Simulation summary

formula  case  method  remark  reaction energy for separately adsorbed reactants and products [eV]
elementary step SiH₂N(C(CH₃)(NCH₃))(CH₃)* → SiH₂* + Me-amd* on the (10-11) surface of ruthenium  Me-amd: N,N'-dimethylacetamidinate  r²SCAN+rVV10//rev-vdW-DF2  not checked against measurements  -0.69